DFT results

zirconium titanium hafnium silicide Zr2Ti2Hf3Si5 (C2), at p = 4.5 GPa by r2SCAN → volume 17 Å³ per atom